Computed values

PdScAlTe5 [P2/m, monoclinic] by r2SCAN+rVV10 => formation energy -0.61 eV/atom
(101) Nb12MoSn3 surface [Pmmm, orthorhombic] by DFT (r2SCAN) => work function 4.16 eV
(0001) HfS2 surface [P6_3/mmc, hexagonal] by r2SCAN+rVV10 => ionization energy 6.94 eV
CsBaFe3O6 [P2_1, monoclinic] by r2SCAN+U => volume 19.1 Å³/atom